Computed values

Compound, Symmetry, Method, Remark, Energy of formation [eV/atom]
intermetallic Ta4W4CuRu, Cmmm, LDA, doubtful: it includes the strain energy of another functional's geometry, -0.02